r2SCAN meta-GGA gives Cu4ScTe4 in I-42m a colour CIELAB (L*) of 65, a colour CIELAB (a*) of -6, a colour CIELAB (b*) of -4 and a colour CIELAB (C*) of 7.